Simulation summary

Formula  Method  Metal–substrate distance [Å]
Au(001) on Al2O3(11−20) (corundum structure)  r2SCAN+rVV10  2.10
film of Mo(110) on KCl(110)  r2SCAN+rVV10  2.50